First-principles data

With HSE06, we obtain for O_i point defect near the SiO2-on-Si3N4 interface (0.5 Å into the amorphous Si3N4 from interface 1, bonded to 2 Si at charge +1, bonded to 2 Si at charge -2) (remark: one site in one model; shallow levels aren't counted; the defect moves or rebonds away from this site; its depth differs with its charge) an energetically favored charge state with the Fermi level at the top of the valence band of amorphous Si3N4 of 1 e and a stable charge state with the Fermi level at the conduction band minimum of a-Si3N4 of -2 e.